Simulation summary

GGA-PBEsol predicts that MgPbSn2S3Se (#6) has a formation enthalpy of -0.7 eV/atom.

GGA-PBEsol predicts that Cs2SrSn2Se3S (Cm) has a formation enthalpy of -1.1 eV/atom.

r²SCAN+SOC gives Cu2ZnI2Cl2 (Cmm2) a formation enthalpy of -0.7 eV/atom.

GGA-PBEsol gives stannite Cu2CdGeTe4 a formation enthalpy of -0.1 eV/atom.

rVV10 predicts that GaBi3Se3Te3 (#6) has a formation enthalpy of -0.3 eV/atom.

r²SCAN predicts that HgInBiSe (R3m) has a formation enthalpy of -0.2 eV/atom.

vdW-DF2 predicts that tetradymite (Bi2Te2S) (R-3m) has a formation enthalpy of -0.3 eV/atom.

r²SCAN+rVV10 predicts that MgLuScIn (#216) has a formation enthalpy of -0.4 eV/atom.

AM05 predicts that HfTa2Al4 (#139) has a formation enthalpy of -0.3 eV/atom.

MACE-MPA-0 (machine-learned potential) predicts that HfPt7 (Fm-3m) has a formation enthalpy of -0.5 eV/atom.

r²SCAN+D3(BJ) gives Ga4Se3S2 (#12) a formation enthalpy of -0.6 eV/atom.

SevenNet-0 (machine-learned potential) predicts that Cu3Al3Se4S2 (#8) has a formation enthalpy of -0.6 eV/atom.

PET-OMat-S (machine-learned potential) gives NiPt2Ag3Bi6 (#148) a formation enthalpy of -0.1 eV/atom.

optB88-vdW gives Hg4SSeTe2 (#38) a formation enthalpy of -0.2 eV/atom.

LAK gives Ta5MoN6 (#44) a formation enthalpy of -1.1 eV/atom.

HSE06 gives SnCd2Zn3Te6 (P3m1) a formation enthalpy of -0.5 eV/atom.